crystal & symmetry & method & bulk modulus [GPa] \\
\hline
Al$_4$GaInSb$_6$ & #8 & PET-OMAD-S (machine-learned potential) & 50 \\
Al$_2$AgBa & #12 & PBEsol & 46 \\
ordered Hf$_{0.5}$Zr$_{1.5}$Au & #99 & PBEsol & 135 \\
NbMoWC$_3$ & #6 & SevenNet-l3i5 (machine-learned potential) & 304 \\